Computed values

We ran r2SCAN on triclinic Pt3Ni5Fe4 (#2) and found that its spontaneous magnetization is 1.33 T and its spin polarization ratio at the Fermi level is -65 %.
When monoclinic AgPuS2O8 (#12) is calculated with r2SCAN, the electron effective mass along the b axis is 6.1 m₀ and the m_e* along a is 26 m₀.
We ran r2SCAN on Sr2Ac3PaN6 (C2/m) and found that its energy spacing of the two uppermost valence bands is 0.23 eV.
We ran r2SCAN on orthorhombic CaB2S4 (#66) and found that its bulk elastic modulus is 54 GPa.
When tetragonal Zn4CuLa2Si3 (#115) is calculated with r2SCAN, the ε_2^inter(3 eV) is 18 and the ε_2^inter(5 eV) is 8.6.
We ran r²SCAN+rVV10 on hexagonal ZnKP (#187) and found that its formation energy relative to the convex hull is 8 meV/atom, its E_coh is 2.62 eV per atom and its crystallographic density D_x is 3.14 g/cc.
When trigonal MgCa2BaSi2O8 (#147) is calculated with r²SCAN shifted to the HSE06 gap, the n_⊥c (λ = 589 nm) is 1.75 and the refractive index at 589 nm for light polarized along c is 1.78.
We ran r2SCAN on tetragonal Au4Cs5F (#79) and found that its formation energy relative to the convex hull is 79 meV/atom, its E_coh is 2.58 eV per atom, its crystallographic density D_x is 5.65 g/cc and its formation enthalpy with spin-orbit coupling is -0.735 eV per atom.
We ran r²SCAN+rVV10 on C10H16Ag2I4N4 (P-1) and found that its bulk elastic modulus is 14 GPa.
When monoclinic Ga2RuY (#11) is calculated with r2SCAN, the ε_2^inter(3 eV) is 12 and the ε_2^inter(5 eV) is 8.9.
We ran r2SCAN on the Mössbauer signal from 193Ir nuclei in monoclinic IrCoZr3 (#12) and found that its δ(Ir) relative to metallic Ir is 2.10 mm/s.
When LaCr3(BO3)4 (R32) is calculated with HSE06, the calculated band gap is 4.70 eV.
When Fe2CoNi3 (Cmmm) is calculated with r2SCAN, the bulk elastic modulus is 202 GPa.
When tetragonal GaZnNi2 (#123) is calculated with r2SCAN, the CIELAB lightness L* is 75, the colour parameter a* is 2, the CIELAB b* is 11 and the colour coordinate C* (CIELAB) is 11.
We ran r2SCAN on tetragonal Ga4Pt3PdLa2 (#115) and found that its Fermi-level DOS projected onto La 5d orbitals (per eV per La atom) is 0.87, its Fermi-level DOS projected onto La 4f orbitals (per eV per La atom) is 0.10, its Fermi-level DOS projected onto Pd 4d orbitals (per eV per Pd atom) is 0.31, its Fermi-level DOS projected onto Pt 5d orbitals (per eV per Pt atom) is 0.29, its Fermi-level DOS projected onto Ga 4s orbitals (per eV per Ga atom) is 0.062 and its Fermi-level DOS projected onto Ga 4p orbitals (per eV per Ga atom) is 0.59.
When tetragonal Sn4CoMn (#87) is calculated with r2SCAN, the d_NN(Mn–Co) is 2.70 Å, the d_NN(Co–Sn) is 2.71 Å and the d_NN(Mn–Sn) is 2.86 Å.
We ran r²SCAN+rVV10 shifted to the HSE06 gap on HgUO4 (Cmmm) and found that its index of refraction for a-polarized light (589 nm) is 2.12, its refractive index along the b axis at 589 nm is 2.22 and its refractive index at 589 nm for light polarized along c is 2.20.
When orthorhombic SnIn3Ca (#63) is calculated with r2SCAN, the CIELAB lightness L* is 88, the colour parameter a* is -1, the CIELAB b* is -1 and the colour coordinate C* (CIELAB) is 2.
We ran r2SCAN on tetragonal Sn4Zn3CuSr2 (#115) and found that its average interband contribution to Im(ε) in the 800–2500 nm range is 21.
When monoclinic Al2FeCl8 (#12) is calculated with r²SCAN+U+rVV10, the highest spin moment in any atom-centred sphere is 3.63 μ_B.
When MnCu3 (P63/mmc) is calculated with r2SCAN, the nearest-neighbour Cu–Cu distance is 2.55 Å and the d_NN(Mn–Cu) is 2.60 Å.
When orthorhombic CuTmB5O10 (#72) is calculated with r²SCAN shifted to the HSE06 gap, the n_∞ is 1.66, the high-frequency dielectric constant is 2.77, the real refractive index (589 nm) is 1.68, the optical anisotropy Δn in the long-wavelength limit is 0.109, the double refraction for 589 nm light is 0.116 and the Abbe number V_d is 71.
We ran r2SCAN on monoclinic Ce2Cs2O5 (#12) and found that its d_NN(Ce–O) is 1.97 Å and its d_NN(Cs–O) is 2.96 Å.
When chalcopyrite InCuS2 is calculated with r2SCAN, the Cu-site V_zz is 0.114 ×10²¹ V/m², the (V_xx − V_yy)/V_zz at the Cu site is 0.00, the magnitude of the Cu quadrupole coupling constant is 0.606 MHz, the Cu NQR frequency ν_NQR (highest line) is 0.303 MHz, the In-site V_zz is 0.168 ×10²¹ V/m² and the (V_xx − V_yy)/V_zz at the In site is 0.00.
When triclinic LuRbP2S6 (#2) is calculated with r2SCAN, the formation energy relative to the convex hull is 0.0 meV/atom, the E_coh is 4.05 eV per atom and the crystallographic density D_x is 3.46 g/cc.
When orthorhombic SnRhLa3 (#62) is calculated with r2SCAN, the Fermi-level DOS projected onto La 5d orbitals (per eV per La atom) is 0.83, the Fermi-level DOS projected onto La 4f orbitals (per eV per La atom) is 0.077, the Fermi-level DOS projected onto Rh 4d orbitals (per eV per Rh atom) is 0.14, the Fermi-level DOS projected onto Sn 5s orbitals (per eV per Sn atom) is 0.018 and the Fermi-level DOS projected onto Sn 5p orbitals (per eV per Sn atom) is 0.33.
We ran r2SCAN on CaPdSeO6 (P312) and found that its energy spacing of the two uppermost valence bands is 0.03 eV.
When orthorhombic Sn3In (#71) is calculated with r2SCAN, the volume is 27.2 Å3/atom.
We ran r²SCAN+rVV10 on Bi3Sb (Pmm2) and found that its crystallographic density D_x is 9.06 g/cc.
When tetragonal Fe2UGe2 (#139) is calculated with r2SCAN, the crystallographic density D_x is 9.68 g/cc.
We ran HSE06 on tetragonal Rb2CuFeC6N6 (#139) and found that its largest absolute integrated magnetization in any Cu atomic sphere is 0.79 μ_B.
We ran r2SCAN on ZrRh4Al5 (P4/mmm) (remark: metallic, and in good metals electrons carry most of the heat) and found that its bulk modulus divided by modulus of rigidity is 1.79, its longitudinal wave speed c_L is 6.51 km s⁻¹, its transverse elastic wave velocity v_t is 3.68 km s⁻¹, its v_m is 4.09 km s⁻¹, its Θ_D is 502 K and its minimum phonon thermal conductivity is 1.3 W/(m·K).